Computed values

Cu2CdGeTe4 [I-42m] | TPSSh | theoretical highest occupied to lowest unoccupied eigenvalue gap: 0.492 eV
CdHg3ZnS5 [Cm], neutral Hg interstitial, 30-atom cell | DFT-PBEsol | theoretical highest occupied to lowest unoccupied eigenvalue gap: 0.131 eV
cubic ZrRh3B [Pm-3m, no. 221] | WC | theoretical highest occupied to lowest unoccupied eigenvalue gap: 0.000 eV
Sr2PrSbO6 [P21/c], neutral Pr vacancy, 40-atom cell | HISS | theoretical highest occupied to lowest unoccupied eigenvalue gap: 3.777 eV | cell spin magnetic moment: 3 μB | max. atomic spin moment ms: 1.040 μB
orthorhombic In3NP2 [Imm2, no. 44] | r²SCAN+SOC | theoretical highest occupied to lowest unoccupied eigenvalue gap: 0.000 eV
Cd3Hg2SeTe4 [R3m] | rev-vdW-DF2 | theoretical highest occupied to lowest unoccupied eigenvalue gap: 0.000 eV
trigonal ordered PbSn2S1.5Se1.5 [P-3m1, no. 164], Cl atom occupying a Se lattice site (ClSe) (next to 6 Sn), on 1 of 9 sublattice sites | DFT-HSE06 | theoretical highest occupied to lowest unoccupied eigenvalue gap: 0.000 eV
RhSbO4 [P21/c], Ti substituting for Sb, 25% Ti | DFT-HSE06 (remark: doubtful: the run may have ended in a false, metastable or unconverged electronic or spin state) | theoretical highest occupied to lowest unoccupied eigenvalue gap: 0.000 eV